Simulation summary

- gallium niobium carbide (GaNbC<sub>2</sub>) (P6<sub>3</sub>mc, No. 186), +3% isotropic strain within the (11-20) plane: GGA-PBEsol volume 13.7 Å³/atom
- cesium lead oxide (Cs<sub>2</sub>PbO<sub>3</sub>) (Cmc2<sub>1</sub>, No. 36), external pressure of 1 GPa: GGA-PBEsol distance from cesium to the furthest atom in its first coordination sphere 3.252 Å, relative change in volume ΔV/V<sub>0</sub> -2.270 %
- CdMnS2 (R3m): LDA (remark: not the ground state) highest spin moment of any atom 4.140 μ_B
- barium strontium manganese oxide (BaSrMn<sub>2</sub>O<sub>5</sub>) (Pmc2<sub>1</sub>, No. 26), ↑↓↑↓ spin stacking of (010) planes: HSE calculated E<sub>gap</sub> 2.23 eV
- lead zirconium titanium oxide (Pb<sub>2</sub>ZrTiO<sub>6</sub>) (Amm2, No. 38): LDA unit-cell parameter a 3.992 Å, b 7.954 Å, unit-cell parameter c 8.243 Å, calculated density 8.241 g cm⁻³, mean nearest-neighbor separation 2.032 Å, min. NN distance for Pb 2.443 Å
- InAl2N3 (Cm): GGA-PBEsol unit-cell parameter a 11.85 Å, b 3.237 Å, unit-cell parameter c 7.768 Å, calculated density 4.861 g cm⁻³, mean nearest-neighbor separation 1.931 Å, β (conventional cell) 104.8 degrees
- WMoGe<sub>2</sub>Si<sub>2</sub> (P4mm, No. 99): GGA-PBEsol mean density of states in a window of roughly ±0.2 eV centred on E<sub>F</sub> 0.171 states/eV per atom
- Ga<sub>3</sub>PO<sub>7</sub> (R3m, No. 160): HSE calculated E<sub>g</sub>^dir 5.395 eV
- YCuOS (Pmm2, No. 25), (001)-plane biaxial strain: +2.4%, cell clamped out of plane: MACE-MPA-0 (machine-learned potential) ΔE vs. the undeformed cell 14.82 meV atom⁻¹, average in-plane normal stress (+ tensile, − compressive) 5.479 GPa
- WReSe4 (P-6m2), at 2 GPa: PBE+D3(BJ) magnetic moment 0.00 Bohr magnetons per atom
- YScGaN3 (P3m1): GGA-PBEsol hole effective mass m<sub>h</sub>* harmonically averaged over directions 0.607 m_e
- Sc2InYN4 (P4/mmm): SevenNet-0 (machine-learned potential) volume 12.8 Å³/atom
- BiInS<sub>2</sub>Te (Imm2, No. 44), external pressure of 4 GPa: LDA calculated E<sub>g</sub>^dir 0.446 eV
- BiFe<sub>2</sub>SbO<sub>6</sub> (Cm, No. 8): LDA highest spin moment of any atom 3.473 μ_B
- indium gallium oxide (InGaO<sub>3</sub>) (R-3, No. 148), -2% isotropic strain within the (0001) plane: HSE06@PBE calculated E<sub>gap</sub> 3.18 eV [experimental value: unstrained InGaO3 (β-Ga2O3 type, C2/m): band gap 3.3 eV (approximate)]
- magnesium cadmium zinc oxide (MgCdZn<sub>2</sub>O<sub>4</sub>) (Amm2, No. 38), sheared by +2.25% between the [001] and [010] axes: GGA-PBEsol ΔE vs. the undeformed cell 0.358 meV atom⁻¹, stress in shear 0.377 GPa